Formula & Symmetry & Case & Method & Remark & Bulk elastic modulus [GPa] \\
\hline
Ti3TaO8 & #148 & - & MACE-MPA-0 (machine-learned potential) & - & 234 \\
Ti4B2SnPb & #10 & - & DFT (PBEsol) & - & 116 \\
Ti3C2O & C2/m & - & hybrid DFT (HSE06) & - & 260 \\
Fe2Sb3 & R-3c & - & rVV10 & doubtful & 92 \\
PtNi2 & #164 & - & PET-OMat-S (machine-learned potential) & - & 215 \\
Zr2WHfSi4 & #25 & at the lattice parameters of HfWTi2Si4 & DFT (PBEsol) & - & 218 \\
La4In5Se13 & Pbam & on the lattice of La4In5S13 & DFT (r2SCAN) & - & 104 \\
Cu5GaAl4 & P4/mmm & - & DFT (r2SCAN) & doubtful: the k-mesh, or the interpolation on it, may be too coarse & 88 \\
Sr2BaO3 & #15 & - & MACE-MPA-0 (machine-learned potential) & - & 77 \\
AuRhBa4 & #12 & - & DFT (PBEsol) & - & 14 \\
ordered Mg0.5Zn0.5LaIn & #71 & - & PET-MAD-S 1.6 (machine-learned potential) & - & 53 \\
RuPt9Mg2 & #123 & - & PET-OMat-S (machine-learned potential) & - & 197 \\